Task: estimate the HSE06 on r2SCAN geometries result for an O atom (bonded to 2 In and 1 Ga; 3.44 Å from the defect) at interstitial H (charge -1; as H on metal; nearest metals In at 1.8 Å, Ga at 2.3 Å, Ga at 2.9 Å, In at 3.0 Å and Ga at 3.2 Å) in a-In-Ga-O (cation ratio In:Ga = 1:1) (remark: such values missed their lab check; a learned potential made the glass; usually not the lowest form at this charge).
Answer: quadrupole coupling C_Q of ¹⁷O 6.85 MHz

Q: What does r2SCAN meta-GGA give for an In atom (bonded to 5 O and 1 H; to 6 O without the defect; 2.31 Å from the defect) at an O vacancy holding one H (charge +1; as H on metal; the missing O was bonded to 3 In; nearest metals In at 2.2 Å, In at 2.2 Å, In at 2.3 Å, In at 3.8 Å and In at 3.8 Å) in non-crystalline In₂O₃ (remark: not checked against measurements; a learned potential made the glass; without the cell's charged background, about 0.2 eV higher per unit of positive charge; with the core hole its sign may differ)?
A: The initial-state In 1s binding-energy shift (relative to its element's mean in the defect-free film) is 0.22 eV and the initial-state In 1s binding-energy shift (relative to the same atom without the defect) is 0.50 eV.

Task: estimate the TASK result for AlB2-type vanadium diboride (remark: not checked against measurements).
Answer: ballistic conductance per area (across the (0001) plane) 1.16 ×10¹⁵ S/m², ballistic conductance per area (across the (10-10) plane) 0.958 ×10¹⁵ S/m², ballistic conductance per area (across the (11-20) plane) 0.960 ×10¹⁵ S/m², ballistic conductance per area (across the (10-11) plane) 1.02 ×10¹⁵ S/m² and ballistic conductance per area (mean over all planes) 1.02 ×10¹⁵ S/m²

Q: What does harmonic transition-state theory on rev-vdW-DF2 give for the dissociation of adsorbed CCHCHCHCHCC into adsorbed CCHCHCCHCC and H on Mo(110) (remark: this method missed its lab check on barriers)?
A: The log10 of the forward rate constant in s⁻¹ (200 °C) is 8.3, the log10 of the forward rate constant in s⁻¹ (300 °C) is 9.2, the log10 of the forward rate constant in s⁻¹ (400 °C) is 9.9 and the log10 of the backward rate constant in s⁻¹ (300 °C, per site at unit coverages) is 5.7.